Simulation summary

We ran optB88-vdW on YInSc2Al2N6 (Cm, #8) (remark: doubtful: it includes the strain energy of another functional's geometry) and found that its enthalpy of mixing ΔH_mix from the C2/m end members YScAlN3 and InScAlN3 is -1.836 meV/atom.